First-principles data

| Crystal | Space group | Case | Functional | Remark | Result |
|---|---|---|---|---|---|
| ZrO₂:Bi (Pca2₁, 18.8% cation-site substitution, 4.69% of O sites vacant for charge balance) | - | at zero stress, single quasirandom Zr₂₆Bi₆O₆₁ supercell without domain walls, tensor axes: 1 long axis, 3 along P (P = 0 in fluorite) | DFT-LDA | not checked against measurements; a more distorted form of the stress-free polar phase is lower; uncertain, as one strain is very soft | d33 -1.6 pm/V; d31 -2.5 pm/V; d32 -5.6 pm/V; d15 -7.5 pm/V; d24 8.9 pm/V |
| 3R-molybdenum disulphide | #160 | substitutional Ga on the Mo site (Ga_Mo) | DD-RSH-CAM | this method missed its lab check | (0/1-) CTL above the VBM 0.31 eV; (0/1-) CTL below the CBM 1.07 eV; (1-/2-) CTL above the VBM 0.77 eV; (1-/2-) CTL below the CBM 0.61 eV |
| amorphous InGaZnO₄ | - | O atom (bonded to 1 Ga and 2 Zn at 1.83 to 1.92 Å), no defects, quench #3 | LAK on r2SCAN geometries | such values missed their lab check; a learned potential made the glass | ¹⁷O quadrupole coupling constant (C_Q) 5.50 MHz |
| Pt at the (10-12)[1-210] symmetric tilt grain boundary in hcp Ru | - | one solute atom per 0.69 nm² | RPBE | only its sign in r2SCAN was checked against measurements | Rice-Wang ΔW_sep per solute, most favorable free-surface site on either side of the fracture (< 0 embrittling) -0.64 eV |
| nitrided SiO₂ layer on (112̄0)-oriented 4H-SiC | - | C dangling bond (backed by three Si) (charge -1; 0.7 Å into the 4H-SiC from the interface; nearest its centre are C at 0.0 Å, Si at 1.8 Å and Si at 1.8 Å) in a stack | PBEsol on HSE06 geometries | atoms' shifts narrowly missed their lab check; one small model of the interface | defect-induced initial-state O 1s core-level shift for one atom 3.5 Å from the defect center -0.55 eV |
| amorphous SiO₂ surface bearing 4.1 OH groups per nm² | - | reaction MoOF4 → MoOF3* + F* at a full inhibitor layer of (dimethylamino)trimethylsilane (bound by SiMe3(NMe2) + H* → SiC3H9* + C2H7N; 2.8 per nm²), less one molecule per cell,, simulation cell cross-section 1.45 nm² | optB88-vdW//r2SCAN+rVV10 | not checked against measurements; one patch of a glass that a learned potential made; the slab has a lower form | E(adsorbed products) − E(separated reactants) -0.76 eV |
| w-Al₀.₇₅Sc₀.₂₅N with 4.17% of the anion sites occupied by C and 4.17% by O | - | unstressed, disorder represented by a single Al₃₆Sc₁₂C₂N₄₄O₂ quasirandom cell | hybrid DFT (HSE06) | not checked against measurements | unit-cell edge length a 3.238 Å; cell parameter c 4.946 Å |
| Ge-alloyed polar Pca2₁ Hf₀.₅Zr₀.₅O₂ with Ge on 6.25% of cation sites | - | zero stress, single Hf₁₅Zr₁₅Ge₂O₆₄ SQS cell, homogeneous polarization switching with polar and spacer layers interchanged | r2SCAN+rVV10 | not checked against measurements; another path to the same state is lower | energy barrier to polarisation reversal, ΔEb 50.9 meV per formula unit |
| Pt7Cu | Fm-3m | - | r2SCAN+SOC + Boltzmann transport | the same calculation in r2SCAN missed its lab check | ρph(295 K) 13.4 micro-ohm cm; ρph(373 K) 17.1 micro-ohm cm; ρph(673 K) 29.7 micro-ohm cm |
| amorphous In-Ga-Zn oxide (In:Ga:Zn = 1:3:6) | - | O vacancy holding one H (charge 0; as H on metal; the missing O was bonded to 1 Ga and 3 Zn; nearest metals Zn at 1.5 Å, Ga at 2.1 Å, Zn at 2.6 Å, Zn at 3.1 Å and Ga at 3.2 Å) | HSE06 on r2SCAN geometries | not checked against measurements; a learned potential made the glass; this form is never the stable one in HSE06 | standard deviation σ of the entire In, Ga and H hyperfine pattern in ESR 67.5 mT; RMS field spread σB of the whole In, Ga and H EPR hyperfine pattern about its center of gravity (largest single-nucleus contribution excluded) 42.0 mT; spin delocalization (participation ratio, fraction of the ~150-atom cell) 0.049 |
| gas-phase DEA reaction TaHCl₄ + e⁻ → TaCl₄⁻ + H | - | - | CCSD(T)//ωB97X-D3(BJ) | not checked against measurements; a ground state's spin is unsure | 0 K thermochemical threshold energy 0.66 eV |
| β-ZrF₄ (100) facet | - | reaction Zr(OiPr)* + F* + iPrOH(g) → Zr(OiPr)2* + HF(g) at a top Zr atom (originally bonded to 6 F), 1.54 nm^2 surface supercell | rev-vdW-DF2//r2SCAN+rVV10 | not checked against measurements; a state may be metastable | reaction energy of the ligand's uptake 0.20 eV |
| Ni adatom on Mo(110) | - | unreacted with the surface | r2SCAN+rVV10 | this method missed its lab check | single-atom adsorption strength relative to the gas-phase atom (higher = more strongly bound) 4.48 eV |
| wurtzite GaN doped with 16.7% Sc on the cation sites | - | unstressed, disorder represented by a single Ga₄₀Sc₈N₄₈ quasirandom cell | DFT (PBEsol) | not checked against measurements | static relative permittivity εr normal to c at constant strain 10.70; ε33^S (static) 12.37 |
| iridium monosilicide (IrSi) | #62 | N in an interstitial position (Nᵢ), N at its preferred site, with 1 Si and 3 Ir in its coordination shell | DFT (r2SCAN) | - | q_Bader(N) -1.36 e; nitrogen atomic volume V from Bader partitioning 9.5 Å^3 |
| gas-phase reaction SiH3OCH3 → SiHOCH3 + H2 | - | - | transition-state theory on ωB97M-V//PBE0-D3(BJ) with Lindemann falloff | this method missed its lab check on main-group rates | log10 k (s⁻¹) at 300 °C in 100 Pa N₂ -10.8 |